Hf2ZrNi4Sb4 [I-42m] was studied in r²SCAN, where its ratio of bulk to shear moduli (K/G) equals 1.70, its longitudinal elastic wave velocity (v_l) equals 4.92 km/s, its transverse acoustic velocity equals 2.82 km/s, its average sound speed v_avg equals 3.14 km/s, its Debye temperature equals 345 K and its theoretical minimum κ_L equals 0.80 W m⁻¹ K⁻¹. Pd1 Rh1 Ru1 [P4/nmm] was studied in r²SCAN (remark: metallic, and in good metals electrons carry most of the heat), where its ratio of bulk to shear moduli (K/G) equals 2.00, its longitudinal elastic wave velocity (v_l) equals 5.89 km/s, its transverse acoustic velocity equals 3.23 km/s, its average sound speed v_avg equals 3.60 km/s, its Debye temperature equals 444 K and its theoretical minimum κ_L equals 1.2 W m⁻¹ K⁻¹.